Computed values

With rev-vdW-DF2, we obtain for HgPbS2 [P-6m2] an energy of formation of -0.16 eV/atom.